| compound | symmetry | theory | result | measured |
|---|---|---|---|---|
| orthorhombic strontium bromoiodide | Pnma | vdW-DF3-opt2 | density 4.36 g/cm³ | - |
| trigonal F2OPb2 | P-3m1 | r2SCAN | density 8.93 g/cm³; energy above competing phases 178 meV/atom; cohesive energy 3.89 eV/atom | F2OPb2 (phase not stated): density = 8.16 g/cm³ (tetragonal) |
| tetragonal CrF6Ti | P4/mmm | r²SCAN+U | density 3.04 g/cm³; energy above competing phases 39 meV/atom; states at Fermi level 0.16 per eV per atom | - |
| orthorhombic AuBaLuSe3 | Cmcm | r²SCAN+rVV10 | density 8.01 g/cm³; energy above competing phases 38 meV/atom; cohesive energy 4.81 eV/atom | - |
| LiAgO2 | Imm2 | r2SCAN | density 4.94 g/cm³; energy above competing phases 74 meV/atom; cohesive energy 3.36 eV/atom | - |
| MnO2 | Cmcm | r²SCAN+U | density 4.74 g/cm³; energy above competing phases 220 meV/atom | MnO2 (pyrolusite, P42/mnm): density = 5 g/cm³ (specific gravity) |
| hexagonal Pb3TeZr5 | P63/mcm | r2SCAN | density 9.55 g/cm³; energy above competing phases 35 meV/atom; cohesive energy 4.85 eV/atom; states at Fermi level 0.29 per eV per atom | - |
| hexagonal In6KOs2Sn3 | P6/mmm | r2SCAN | density 8.12 g/cm³; cohesive energy 3.49 eV/atom; states at Fermi level 0.22 per eV per atom | - |